Simulation summary

Formula; Symmetry; Case; Functional; Remark; C_Q(¹⁴N) [MHz]; Atomic spin population (Voronoi partitioning) [electrons]
beta-trisilicon tetranitride; -; iron interstitial defect (Feᵢ), charge -2, spin 1, about Cs symmetry, nucleus: N with 3 Si at 1.70 to 1.89 Å and 1 Fe at 2.37 Å, 2.37 Å from the atom with the most spin, mean of 2 alike; r2SCAN on HSE06 geometries; -; -1.66; 0.019
wurtzite AlN; P63mc; vacancy of Al next to a vacancy of N, charge +3, spin 3/2, about Cs symmetry, nucleus: N with 4 Al at 1.89 Å, 2.88 Å from the atom with the most spin, mean of 2 alike; r2SCAN on HSE06 geometries; "a state with opposed spins is lower; the ground state is unsure"; 0.26; 0.051
h-boron nitride; P6₃/mmc; nitrogen monovacancy (V_N), at the measured lattice, charge 0, spin 1/2, about Cs symmetry, nucleus: N with 3 B at 1.44 to 1.45 Å, 3.12 Å from the atom with the most spin; r2SCAN on HSE06 geometries; -; -0.04; 0.018
wurtzite gallium mononitride; -; gallium–nitrogen divacancy (V_Ga–V_N), charge +3, spin 3/2, about Cs symmetry, nucleus: N with 3 Ga at 1.93 to 1.94 Å, with the most spin, mean of 3 alike; r2SCAN on HSE06 geometries; "a state with opposed spins is lower; the ground state is unsure"; 4.27; 0.850
disilicon dinitride oxide; Cmc2₁; substitutional zinc impurity at the silicon site (Zn_Si), charge +1, spin 3/2, about C1 symmetry, nucleus: N with 2 Si at 1.74 to 1.75 Å and 1 Zn at 1.97 Å, with the most spin, mean of 2 alike; r2SCAN on HSE06 geometries; not fully relaxed; 4.26; 0.769
alpha-quartz silicon(IV) oxide; P3₂21; germanium–nitrogen defect pair (Ge_Si–N_O), charge +1, spin 1, about C1 symmetry, nucleus: N with 1 Si at 1.81 Å and 1 Ge at 1.90 Å, part of the defect and with the most spin; r2SCAN on HSE06 geometries; -; -3.87; 1.748